Simulation summary

Within PET-OMAD-S (machine-learned potential), SrPd2Sb [R-3m] is found to have an elastic stiffness c44 of 17.35 GPa, a Poisson's ratio (Hill) of 0.283, a longitudinal wave velocity of the polycrystalline aggregate of 3.679 km s⁻¹, a speed of sound (shear waves, polycrystal) of 2.025 km s⁻¹ and a Debye characteristic temperature from elastic data of 235.4 K.

Within PET-MAD-S 1.6 (machine-learned potential), MgZnSc4O8 [R3m] is found to have an elastic stiffness c44 of 61.51 GPa, a Poisson's ratio (Hill) of 0.303, a longitudinal wave velocity of the polycrystalline aggregate of 7.985 km s⁻¹, a speed of sound (shear waves, polycrystal) of 4.246 km s⁻¹ and a Debye characteristic temperature from elastic data of 620.7 K.

Within MACE-MPA-0 (machine-learned potential), Hf2V3Mn [R-3m] is found to have an elastic stiffness c44 of 52.96 GPa, a Poisson's ratio (Hill) of 0.351, a longitudinal wave velocity of the polycrystalline aggregate of 4.832 km s⁻¹, a speed of sound (shear waves, polycrystal) of 2.313 km s⁻¹ and a Debye characteristic temperature from elastic data of 309.3 K.

Ba3FeBi2O9 [P-3m1] was studied in PET-OMat-S (machine-learned potential), where its elastic stiffness c44 equals 66.47 GPa, its Poisson's ratio (Hill) equals 0.260, its longitudinal wave velocity of the polycrystalline aggregate equals 5.233 km s⁻¹, its speed of sound (shear waves, polycrystal) equals 2.979 km s⁻¹ and its Debye characteristic temperature from elastic data equals 395.0 K.

TaSiP [P4/nmm] was studied in MACE-MPA-0 (machine-learned potential), where its elastic stiffness c44 equals 89.78 GPa, its Poisson's ratio (Hill) equals 0.248, its longitudinal wave velocity of the polycrystalline aggregate equals 5.598 km s⁻¹, its speed of sound (shear waves, polycrystal) equals 3.241 km s⁻¹ and its Debye characteristic temperature from elastic data equals 435.0 K.

Within MACE-MPA-0 (machine-learned potential), AuMn2Zn [I-4m2] (remark: not the ground state) is found to have an elastic stiffness c44 of 54.16 GPa, a Poisson's ratio (Hill) of 0.329, a longitudinal wave velocity of the polycrystalline aggregate of 3.803 km s⁻¹, a speed of sound (shear waves, polycrystal) of 1.918 km s⁻¹ and a Debye characteristic temperature from elastic data of 260.1 K.

Ga2Al2BAs5 [R3m] was studied in DFT-PBEsol, where its elastic stiffness c44 equals 39.78 GPa, its Poisson's ratio (Hill) equals 0.259, its Vickers hardness (empirical model) equals 6.675 GPa, its longitudinal wave velocity of the polycrystalline aggregate equals 5.442 km s⁻¹, its speed of sound (shear waves, polycrystal) equals 3.102 km s⁻¹ and its Debye characteristic temperature from elastic data equals 372.5 K.

SrMgZn2 [R3m] was studied in SevenNet-l3i5 (machine-learned potential), where its elastic stiffness c44 equals 10.89 GPa, its Poisson's ratio (Hill) equals 0.304, its longitudinal wave velocity of the polycrystalline aggregate equals 3.523 km s⁻¹, its speed of sound (shear waves, polycrystal) equals 1.869 km s⁻¹ and its Debye characteristic temperature from elastic data equals 210.8 K.

Within EAM (force field), TiPt4 [I4/m] is found to have an elastic stiffness c44 of 65.97 GPa, a maximum phonon frequency at Γ (simulation cell) of 240.2 cm⁻¹, a Poisson's ratio (Hill) of 0.401, a longitudinal wave velocity of the polycrystalline aggregate of 4.121 km s⁻¹, a speed of sound (shear waves, polycrystal) of 1.674 km s⁻¹ and a Debye characteristic temperature from elastic data of 226.9 K.

NbTiN [P4/nmm] was studied in SevenNet-l3i5 (machine-learned potential), where its elastic stiffness c44 equals 47.44 GPa, its Poisson's ratio (Hill) equals 0.334, its longitudinal wave velocity of the polycrystalline aggregate equals 6.514 km s⁻¹, its speed of sound (shear waves, polycrystal) equals 3.250 km s⁻¹ and its Debye characteristic temperature from elastic data equals 458.9 K.

Within DFT-PBEsol, KAgH3 [I4/mmm] is found to have an elastic stiffness c44 of 24.45 GPa, a maximum phonon frequency at Γ (simulation cell) of 1378 cm⁻¹, a Poisson's ratio (Hill) of 0.202, a longitudinal wave velocity of the polycrystalline aggregate of 3.092 km s⁻¹, a speed of sound (shear waves, polycrystal) of 1.891 km s⁻¹ and a Debye characteristic temperature from elastic data of 266.2 K.

tetragonal PtS was studied in DFT (r2SCAN), where its elastic stiffness c44 equals 29.09 GPa, its Poisson's ratio (Hill) equals 0.387, its longitudinal wave velocity of the polycrystalline aggregate equals 4.364 km s⁻¹, its speed of sound (shear waves, polycrystal) equals 1.877 km s⁻¹ and its Debye characteristic temperature from elastic data equals 238.0 K.

ordered TiGa0.2Al0.8 [P4/mmm] was studied in PET-MAD-S 1.6 (machine-learned potential), where its elastic stiffness c44 equals 106.8 GPa, its Poisson's ratio (Hill) equals 0.245, its longitudinal wave velocity of the polycrystalline aggregate equals 6.889 km s⁻¹, its speed of sound (shear waves, polycrystal) equals 4.006 km s⁻¹ and its Debye characteristic temperature from elastic data equals 525.4 K.

Within SevenNet-0 (machine-learned potential), Li2NbAsO6 [R-3] is found to have an elastic stiffness c44 of 113.7 GPa, a Poisson's ratio (Hill) of 0.226, a longitudinal wave velocity of the polycrystalline aggregate of 7.902 km s⁻¹, a speed of sound (shear waves, polycrystal) of 4.704 km s⁻¹ and a Debye characteristic temperature from elastic data of 719.2 K.

Within hybrid DFT (HSE06), CdRuNiPb [F-43m] is found to have an elastic stiffness c44 of 64.29 GPa and a Poisson's ratio (Hill) of 0.395.

Within DFT (LDA), HfZn3 [Pm-3m] is found to have an elastic stiffness c44 of 86.24 GPa, a Poisson's ratio (Hill) of 0.314, a longitudinal wave velocity of the polycrystalline aggregate of 4.388 km s⁻¹, a speed of sound (shear waves, polycrystal) of 2.283 km s⁻¹ and a Debye characteristic temperature from elastic data of 307.7 K.